First-principles data

MnIrGa2 (space group P4/mmm), +1% uniaxial strain along [100], other dimensions held by DFT-PBEsol -> density of states within about 0.2 eV of the Fermi level 0.393 states/eV per atom, mean Fermi velocity 5.549 10⁵ m/s, spin polarisation near the Fermi level -13.30 %, largest spin moment on one atom 2.431 μB, energy relative to the unstrained cell 1.209 meV/atom, uniaxial stress, positive in tension 2.932 GPa